Computed values

Ag4SiO4 (space group P42/n) | perturbation theory (r2SCAN) | electronic permittivity, as AMSET was given it: 5.3
Ge2 Se6 Si1 (space group #15) | perturbation theory (r2SCAN) | electronic permittivity, as AMSET was given it: 7.0
Te2 W1 (space group #160) | perturbation theory (r2SCAN) | electronic permittivity, as AMSET was given it: 14.3
ordered Ga0.875Al0.125Sb (space group #216) | perturbation theory (r2SCAN) | electronic permittivity, as AMSET was given it: 14.4
Cd4BeTe5 (space group I-4) | perturbation theory (r2SCAN) | electronic permittivity, as AMSET was given it: 7.5
Zn2PBr (space group I-42d) | perturbation theory (r2SCAN) | electronic permittivity, as AMSET was given it: 5.8
Ag1 Cd1 Ga1 Te3 (space group #9), temperature: 300, bands: hse06, carriers: electrons, doping: 19 | perturbation theory (r2SCAN) | electronic permittivity, as AMSET was given it: 9.2
Ge1 Hf1 Te4 (space group #36) | perturbation theory (r2SCAN) | electronic permittivity, as AMSET was given it: 13.3
Ca3 Se4 Sn1 (space group #123) | perturbation theory (r2SCAN) | electronic permittivity, as AMSET was given it: 10.5
LaAgOS (space group P4/nmm) | perturbation theory (r2SCAN) | electronic permittivity, as AMSET was given it: 6.2
In1 Na1 O2 (space group #166) | perturbation theory (r2SCAN) | electronic permittivity, as AMSET was given it: 3.6
In2 S9 Sb4 (space group #165) | perturbation theory (r2SCAN) | electronic permittivity, as AMSET was given it: 12.5
1T-ZrSe2 (space group P-3m1), temperature: 900, bands: hse06, carriers: electrons, doping: 19 | perturbation theory (r2SCAN) | electronic permittivity, as AMSET was given it: 10.7
Cd3 O2 S1 (space group #9) | perturbation theory (r2SCAN) | electronic permittivity, as AMSET was given it: 6.6
ordered CdTe0.75Se0.25 (space group #215) | perturbation theory (r2SCAN) | electronic permittivity, as AMSET was given it: 7.3
AgZn2AlTe4 (space group I-42m) | perturbation theory (r2SCAN) | electronic permittivity, as AMSET was given it: 7.8
Nb3 O6 Ti1 (space group #148) | perturbation theory (r2SCAN+U) | electronic permittivity, as AMSET was given it: 9.0
Sr3AsP2 (space group P-62m), temperature: 600, bands: hse06, carriers: holes, doping: 19 | perturbation theory (r2SCAN) | electronic permittivity, as AMSET was given it: 6.8
ordered Mg0.5Zn0.5S (space group #33), temperature: 600, bands: hse06, carriers: holes, doping: 19 | perturbation theory (r2SCAN) | electronic permittivity, as AMSET was given it: 4.5
Ba4 Bi2 O1 (space group #107), temperature: 600, bands: hse06, carriers: holes, doping: 19 | perturbation theory (r2SCAN) | electronic permittivity, as AMSET was given it: 8.8
K2WO4 (space group C2/m) | perturbation theory (r2SCAN+U) | electronic permittivity, as AMSET was given it: 2.5
Ag1 Cs1 Te2 (space group #12) | perturbation theory (r2SCAN) | electronic permittivity, as AMSET was given it: 8.6
ordered Hg0.2Cd0.8S (space group #160) | perturbation theory (r2SCAN) | electronic permittivity, as AMSET was given it: 6.2
S1 Si1 Te1 (space group #14) | perturbation theory (r2SCAN) | electronic permittivity, as AMSET was given it: 5.1